Computed values

Crystal	Space group	Theory	Remark	Result	measured
Ga(010)–ZrO₂(101) (tetragonal zirconia structure) interface	-	r2SCAN+rVV10	this method failed a lab check: a work of adhesion's change between two substrates	W_sep 0.760 J m-2; work of adhesion (capped at twice the metal surface energy) 0.763 J m-2; equilibrium wetting angle θ_eq 115 degrees	-
P6₃/mmc BN(0001) on a R3m GeTe(112̄0) substrate	-	r2SCAN+rVV10 with HSE06 band edges	-	VBO (BN relative to GeTe) -2.29 eV; CBO (BN relative to GeTe) 2.52 eV	-
bilayer with ZrSeS on top of MoSe₂	-	r2SCAN+rVV10	-	binding energy E_b 15.4 meV/Å²; separation between the two sheets 3.40 Å; interface dipole energy 0.0649 eV	-
NH₄NaLi₂Lu₃Be₂F₁₇	R3, #146	an optimally tuned hybrid with spin-orbit coupling	-	computed electronic band gap 12.2 eV	-
In0.75Ga0.25As/InP on AlAs0.25Sb0.75(001)	-	HSE06 + SOC	-	CBO (InP relative to In₀.₇₅Ga₀.₂₅As) 0.457 eV; VBO (In₀.₇₅Ga₀.₂₅As relative to InP) 0.318 eV; computed energy gap of In₀.₇₅Ga₀.₂₅As 0.319 eV; computed energy gap of InP 1.09 eV	-
junction between NaSbO₃ and PbTiO₃ grown on SrTiO₃(001)	-	a dielectric-dependent hybrid + SOC	this method failed a lab check: barrier for electrons	CBO (PbTiO₃ relative to NaSbO₃) 1.06 eV	-
P6₃/mmc BN(0001)/R3̄m RbLaO₂(101̄4) junction, fit 2	-	r2SCAN+rVV10	-	W_sep 0.350 J m-2; shortest interatomic distance across the interface 3.25 Å; interface dipole potential -0.0440 eV	-
SiO2	R-3m	DFT-r2SCAN	-	ion-clamped dielectric constant (r²SCAN) 2.11	SiO2 (α-quartz, P3121): electronic permittivity 2.4
W(110)–LaAlO₃(101̄0) (rhombohedral perovskite structure) interface	-	r2SCAN+rVV10 with HSE06 band edges	-	n-type Schottky barrier 1.49 eV	-
Fm3̄m TbAs(100)/Fm3̄m CaS(100) junction	-	r2SCAN+rVV10	-	shortest interatomic distance across the interface 2.88 Å; interface dipole potential 0.793 eV	-
P6/mmm LaGa2(10-12) on Cm B4C(010)	-	r2SCAN+rVV10 with HSE06 band edges	this method failed a lab check: a barrier's change between two metals on one substrate	n-type Schottky barrier 1.84 eV; p-type Schottky barrier 1.94 eV	-
F4̄3m GaSb(110)/Fm3̄m SnTe(110) junction	-	r2SCAN+rVV10	-	W_sep 0.797 J m-2; shortest interatomic distance across the interface 2.73 Å; interface dipole potential 0.136 eV	-